{"formula": "ReO3-type titanous fluoride", "xc": "PBEsol+DMFT", "largest lasting moment of a d shell in the paramagnet [μB]": 0.972, "largest instantaneous moment of a d shell [μB]": 1.209}
{"formula": "Co2AlSi", "case": "(110) surface slab, film thickness ~8 Å, plane indexed on the ordered lattice, Zn replacing the outermost Al atoms", "xc": "PBEsol+DMFT", "largest lasting moment of a d shell in the paramagnet [μB]": 0.346, "largest instantaneous moment of a d shell [μB]": 1.375, "mass enhancement of the quasiparticles": 1.529}
{"formula": "Co2Ni", "sg": "I41/amd", "case": "(001) face, 10.3 Å thick", "xc": "PBEsol+DMFT", "largest lasting moment of a d shell in the paramagnet [μB]": 1.669, "largest instantaneous moment of a d shell [μB]": 1.892}
{"formula": "BaFeS2O8", "sg": "P-3", "case": "neutral Fe interstitial, 36-atom cell", "xc": "PBEsol+DMFT", "largest lasting moment of a d shell in the paramagnet [μB]": 3.877, "largest instantaneous moment of a d shell [μB]": 3.894}
{"formula": "Ca2MnO3", "sg": "Immm", "xc": "PBEsol+DMFT", "largest lasting moment of a d shell in the paramagnet [μB]": 4.862, "largest instantaneous moment of a d shell [μB]": 4.875}
{"formula": "Mo5Cr3N8", "sg": "Pmm2", "case": "V(Mo)× center (site 4 of 4), 32 atoms per supercell", "xc": "PBEsol+DMFT", "largest lasting moment of a d shell in the paramagnet [μB]": 1.611, "largest instantaneous moment of a d shell [μB]": 2.343}
{"formula": "NbCo4Cu", "sg": "F-43m", "case": "Zn(Co) center, 1 out of 16", "xc": "PBEsol+DMFT", "largest lasting moment of a d shell in the paramagnet [μB]": 0.447, "largest instantaneous moment of a d shell [μB]": 1.764}
{"formula": "6H-ZnS", "sg": "P63mc", "case": "Pd substituting for Zn (site 3 of 3), 1 in 18", "xc": "PBEsol+DMFT", "largest lasting moment of a d shell in the paramagnet [μB]": 0.650, "largest instantaneous moment of a d shell [μB]": 1.021}
{"formula": "Mn5Fe", "sg": "Cmmm", "xc": "PBEsol+DMFT", "largest lasting moment of a d shell in the paramagnet [μB]": 0.740, "largest instantaneous moment of a d shell [μB]": 2.177, "mass enhancement of the quasiparticles": 1.893}
{"formula": "SmRh2", "sg": "Fd-3m", "xc": "PBEsol+DMFT", "largest lasting moment of a d shell in the paramagnet [μB]": 0.048, "largest instantaneous moment of a d shell [μB]": 1.246}
{"formula": "NiAl6", "sg": "P-1", "xc": "PBEsol+DMFT", "largest lasting moment of a d shell in the paramagnet [μB]": 0.029, "largest instantaneous moment of a d shell [μB]": 0.936, "mass enhancement of the quasiparticles": 1.032}
{"formula": "NbFeIrAl", "sg": "F-43m", "case": "(110) face, 4.3 Å thick", "xc": "PBEsol+DMFT", "largest lasting moment of a d shell in the paramagnet [μB]": 1.244, "largest instantaneous moment of a d shell [μB]": 2.154, "mass enhancement of the quasiparticles": 2.038}
{"formula": "HfWRuC", "sg": "P-6m2", "case": "H(i)× center, 32 atoms per supercell", "xc": "PBEsol+DMFT", "largest lasting moment of a d shell in the paramagnet [μB]": 0.094, "largest instantaneous moment of a d shell [μB]": 1.577}
{"formula": "Fe2Pt3", "sg": "Fdd2", "case": "(100) face, 4.6 Å thick", "xc": "PBEsol+DMFT", "largest lasting moment of a d shell in the paramagnet [μB]": 2.942, "largest instantaneous moment of a d shell [μB]": 3.077}
{"formula": "WMoIrAg", "case": "(001) surface slab, approximately 10 Å thick, indexed in the unit cell of the ordered structure", "xc": "PBEsol+DMFT", "largest lasting moment of a d shell in the paramagnet [μB]": 0.553, "largest instantaneous moment of a d shell [μB]": 1.951, "mass enhancement of the quasiparticles": 1.275}
{"formula": "FeRh3Al2", "sg": "P4/mmm", "case": "(101) face, 5.6 Å thick", "xc": "PBEsol+DMFT", "largest lasting moment of a d shell in the paramagnet [μB]": 2.979, "largest instantaneous moment of a d shell [μB]": 3.102}